First-principles data

formula & space group & system & functional & remark & result \\
\hline
antipolar orthorhombic (Pbca) Hf0.5Zr0.5O2 with Al on 6.25% of the cation sites and P on 6.25% of the cation sites & - & stress-free, one quasi-random Hf14Zr14Al2P2O64 cell & r²SCAN+rVV10 & not checked against measurements & total energy difference with respect to the polar Pca2_1 polymorph 30.7 meV per formula unit \\
TiO2(001) (anatase, initially bare) after HBr adsorption to a surface coverage of 7.0 per square nanometer & - & 1.28 nm² cell & r²SCAN+rVV10 & a rebuilt layer, which a real surface needn't reach; the starting surface has a lower form & VBM of the upper half of the slab vs. vacuum -7.62 eV; LUMO level of the upper half of the slab relative to vacuum -5.43 eV \\
the reaction 5 Mo(N(CH3)2)4(g) + 3 SiH3CH3(g) → Mo5Si3(s) + 20 CH3NCH2(g) + 13 H2(g) + 3 CH4(g) & - & - & CCSD(T) with measured sublimation enthalpies and rev-vdW-DF2's formation energy of the solid & - & change in enthalpy on reaction, ΔH, at 298 K 5.33 eV \\
dissociation of adsorbed SiH3CH3 into adsorbed SiH2CH3 and H on the F-covered, Si-terminated Mo3Si(110) surface (17.7 F nm⁻²) & - & 1.35 nm² cell & RPBE//rev-vdW-DF2 & the surface itself rearranges; the layer rearranges into a higher form than its reference, and a lower one may exist; an adsorbed state may be short-lived & reverse Ea relative to isolated adsorbed products 1.25 eV \\
aqueous cleavage of the Si-Si bond of SiH(OSiH3)(SiH3)-SiH3 (a cluster model of silicon's native oxide) by acid hydrolysis with H3O⁺ & - & 3 further explicit waters, etchant at 1 mol/L, direct path with no adduct & PBE0-D3(BJ)/SMD//B3LYP-D4 & this method missed its lab check; probably too high, as the hydronium must stay beside the bond & ΔG of the reactant complex vs. separated reactants (25 °C) 36.9 kJ/mol; ΔGTS vs. isolated reactants (Si–O formation + Si–Si scission + 2 H transfers, T = 25 °C) 161.0 kJ/mol; Gibbs free energy of the product complex relative to the separated reactants at 25 °C -33.8 kJ/mol \\
h-boron nitride & P63/mmc, no. 194 & substitutional Be on the B site paired with a N monovacancy (Be_B–V_N), at the measured lattice, charge +1, spin 1/2, about Cs symmetry, nucleus: B with 3 N at 1.43 to 1.48 Å, 2.38 Å from the atom with the most spin, mean of 2 alike & HSE06 & this charge is never the stable one; in a test radical the isotropic part was over 25% off the all-electron value & isotropic ¹¹B hyperfine coupling constant 10.6 MHz; b(¹¹B) (A∥ = a + 2b) 1.43 MHz \\
H3PO4 attack on an Al(OH)2(H2O)-AsH2 cluster representing AlAs with Al–As bond rupture in aqueous medium & - & 3 further explicit waters, etchant at 1 mol/L, a path on which the metal first binds the new group & ωB97M-V/C-PCM//B3LYP-D4 & this method missed its lab check; includes the metal's uptake of water; the metal may hold too few waters & IM3 free energy (ΔG) measured from the separate reactants at 25 °C with a new group other than water attached to the metal before bond cleavage -60.4 kJ/mol; Gibbs free energy of the product complex relative to the separated reactants at 25 °C -104.6 kJ/mol \\
a Ge vacancy with added 2 H near the interface of pseudomorphic Si0.5Ge0.5 on Si(001) & - & 3.5 Å into the Si0.5Ge0.5 from interface 1 & HSE06 & one site in one model & net spin moment of the cell at charge -2 0.00 μB \\
reaction Ru(CH2CHCH2)2(cod)* → Ru(CH2CHCH2)2* + cod* on Ru(0001) precovered with 10.1 H per nm² & - & 1.59 nm² cell, cod: 1,5-cyclooctadiene & rev-vdW-DF2 & the search may have missed a lower arrangement of the layer; DFT didn't follow the whole path & Ru-C separation at the saddle point for the dissociating bond 2.67 Å; absolute value of the transition-state imaginary frequency, frozen slab 46 1/cm; total net Bader charge of the adsorbed species in the TS geometry -0.22 e; zero-point energy correction to the forward activation energy -0.19 eV \\
non-crystalline In-Zn oxide of metal composition In:Zn = 2:1 & - & O atom (bonded to 4 In; to 3 In without the defect; 3.88 Å from the defect) at an O vacancy (charge +2; the missing O was bonded to 3 In and 1 Zn; nearest metals Zn at 2.1 Å, In at 2.4 Å, In at 2.5 Å, In at 3.0 Å and Zn at 3.7 Å) & HSE06 on r²SCAN geometries & such values missed their lab check; a learned potential made the glass; includes a lasting rearrangement of the glass; the sign means little, as η is near 1 & C_Q (e²qQ/h) of ¹⁷O 1.89 MHz \\
HCOOH* dissociating to HCOO* + H* on Ir(111) at 2.5 Me-amd/nm² & - & 1.61 nm² cell, Me-amd: N,N'-dimethylacetamidinate & harmonic transition-state theory on RPBE//rev-vdW-DF2 & the barrier may be too high, as the path starts above the reactants' lowest state & 200 °C forward rate constant, log10(k/s⁻¹) 3.7; 300 °C forward rate constant, log10(k/s⁻¹) 5.0; 400 °C forward rate constant, log10(k/s⁻¹) 6.0; log10 kb (s⁻¹ per site, unit coverages) at 300 °C 7.3 \\
HfO2 in the polar orthorhombic Pca2_1 structure with Y replacing 12.5% and Ti replacing 6.25% of the cations, charge-balanced by vacancies on 3.12% of the O sites & - & stress-free, one quasi-random Hf26Y4Ti2O62 cell, uniform polarization reversal with oxygen crossing the cation planes, through Pbcm & r²SCAN+rVV10 & the polar phase is strongly distorted & average anion displacement relative to the cations 0.759 Å; path-averaged effective charge of an anion -2.01 e \\
system of one Ar atom and an unsupported 1H-MoSe2 monolayer with one vacant Se site in its upper face & - & at the transition state for passing through & r²SCAN+rVV10 & bonds of the sheet break open; new bonds form within the sheet & highest harmonic vibrational frequency of the guest (sheet fixed) 333 1/cm; guest harmonic frequency ω (mode 2 in descending order, sheet held rigid) 191 1/cm; imaginary vibrational frequency along the pathway with the membrane atoms frozen 103 1/cm \\
SiO2/4H-SiC(1-100) interface with one nearby Si atom replaced by C & - & 5.6 Å into the 4H-SiC from interface 2, at a site bonded to 4 C & HISS & one site in one model; shallow levels aren't counted & charge state of lowest formation energy for EF from Ev to Ec of 4H-SiC 0.00 e \\
(101) surface of α-cristobalite SiO2 with a single-silanol density of 4.9 nm⁻² & - & C atom (in C4H9O2Sb; bonded to 3 H and C; one of 2 alike) of the adsorbed product of the step O-Sb(OEt)2* + H → O-Sb(OEt)(OCHMe)* + H2 (earlier: Sb(OEt)3 binds at O-H and loses OEt as EtOH), coverage 0.61 per nm² & PBEsol ΔSCF on r²SCAN+rVV10 geometries & not checked against measurements; the product may have lower forms; less sure, as electrons probably drifted into a level that the hole pulls down & core-level C 1s binding-energy shift (relative to C bonded to 3 H and C in gaseous Sb(OEt)3) -0.13 eV \\
gas-phase ligand exchange W((CH3)3CN)2(N(CH3)2)2 + Si2H6 → WH((CH3)3CN)2(N(CH3)2) + CH3N(CH3)SiH2SiH3 & - & - & transition-state theory with Eckart tunneling on PW6B95-D3(BJ)//ωB97X-D3(BJ) & not checked against measurements & log10 of the high-pressure-limit rate constant (cm³ molecule⁻¹ s⁻¹) at 100 °C -21.3; log10 of the high-pressure-limit rate constant (cm³ molecule⁻¹ s⁻¹) at 200 °C -20.3; log10 of the high-pressure-limit rate constant (cm³ molecule⁻¹ s⁻¹) at 300 °C -19.6; log10 of the high-pressure-limit rate constant (cm³ molecule⁻¹ s⁻¹) at 400 °C -19.1 \\
β-Ga2O3(010) (clean, reconstructed surface) & - & recoil ejection of Ga from the surface, kick 50° from the outward normal at a random open azimuth to the Ga atom, which has 4 Ga-O bonds to the surface and lies 0.29 Å below the highest atom, 1.37 nm² cell at 0 K & PBEsol on r²SCAN geometries & not checked against measurements & E_removal (neutral Ga to infinite separation, unrelaxed) 11.76 eV \\
atomic chlorine adsorbed on the Si-terminated (111) surface of CoSi2 with 3.6 preadsorbed N(CH3)2 per nm² & - & 1.12 nm² cell & r²SCAN+rVV10//rev-vdW-DF2 & the same calculation in rev-vdW-DF2 missed its lab check on clean surfaces & adsorption energy E_ads (negative = bound) -3.30 eV; E_ads − E_ads(clean surface), positive if weaker 0.06 eV \\
SiH4 adsorbed on the silicon-terminated (112) face of tetragonal MoSi2 already covered with 16.9 fluorine atoms per square nanometer & - & 1.24 nm² cell & optB88-vdW//rev-vdW-DF2 & the same calculation in rev-vdW-DF2 missed its lab check on clean surfaces; the surface itself rearranges; the layer has a lower arrangement that the search missed; may include a further rebuilding of the surface & adsorption energy E_ads (negative = bound) -0.32 eV; E_ads − E_ads(clean surface), positive if weaker -0.05 eV \\
TiAl3 (titanium trialuminide) & I4/mmm, no. 139 & Mn diffusion via vacancies, starting from Mn on Al's site and a vacancy of Al, whose lowest pair has Mn moved to Ti's site & r²SCAN & - & Q_Bader(Mn), lowest-energy state -0.28 e; magnetic moment of Mn in the lowest-energy state 3.25 μB; defect relaxation volume in the ground state -3.3 Å3; closest Mn-Al contact in the lowest-energy structure 2.60 Å; closest Mn-Ti contact in the lowest-energy structure 2.72 Å \\
InGaZnO4 (indium gallium zinc oxide) & P2/m, no. 10 & substitutional W on the In site paired with a Ga monovacancy (W_In–V_Ga), with its cations ordered, on the In site with 6 O neighbours at a mean 2.19 Å, net spin 2 μB at charge +2 and 1 μB at charge +1 & HISS & - & mass-weighted displacement ΔQ between charge states +2 and +1 3.86 amu^½ Å; ΔR_max between charge states +2 and +1 0.26 Å \\
HF-assisted water attack on B(OH)2–OSi(OH)3 with B–O bond rupture in the aqueous phase (molecular model of borosilicate glass) & - & 3 further explicit waters, etchant at 1 mol/L, associative path & ωB97M-V/C-PCM//B3LYP-D4 & this method missed its lab check & ΔGIM relative to the sum of the isolated reactants (adduct intermediate, T = 25 °C) 41.3 kJ/mol \\
wurtzite gallium mononitride & - & substitutional In on the Ga site paired with H at an interstitial site (In_Ga–H_i), charge -1, atom: In with 1 H at 1.93 Å and 4 N at 2.14 to 2.15 Å, part of the defect & HSE06 ΔSCF on r²SCAN geometries & such values missed their lab check, which had only other elements & In 3d core-level shift with respect to In_Ga in the 0 charge state -0.80 eV \\
non-crystalline In-Ga oxide of metal composition In:Ga = 1:5 & - & O atom (bonded to 1 In and 2 Ga; 3.15 Å from the defect) at an O vacancy holding one H (charge +1; as H on metal; the missing O was bonded to 1 In and 2 Ga; nearest metals Ga at 1.9 Å, Ga at 2.1 Å, In at 2.2 Å, Ga at 3.6 Å and Ga at 3.6 Å) & LAK on r²SCAN geometries & such values missed their lab check; a learned potential made the glass; the sign means little, as η is near 1 & C_Q (e²qQ/h) of ¹⁷O -5.17 MHz \\